## Nb4Co3Ir [I4/mmm]
PBEsol results
electronic density of states near the Fermi level (within about 0.4 eV): 1.044 states/eV per atom
Voigt–Reuss–Hill shear modulus: 71.75 GPa
isotropic Young's modulus in the Voigt–Reuss–Hill (VRH) scheme: 195.6 GPa
frequency of the highest optical mode at Γ in the computed cell: 277.6 1/cm
NbIr–NbCo mixing energy (P4/mmm endmembers as reference): 18.61 meV atom⁻¹
Voigt-Reuss-Hill Poisson ratio ν_VRH: 0.363

## Al3NiPt4 [I4/mmm]
LDA results
electronic density of states near the Fermi level (within about 0.4 eV): 0.423 states/eV per atom

## ZrAuAl [Amm2]
HSEsol results
remark: doubtful: the cells may differ in a second way, such as a distortion that only some of them made, so their differences needn't come from the stated change
electronic density of states near the Fermi level (within about 0.4 eV): 0.459 states/eV per atom

## ZrSc7Bi4 [I-42m], in the ZrSc7Sb4 lattice
SOGGA results
electronic density of states near the Fermi level (within about 0.4 eV): 0.843 states/eV per atom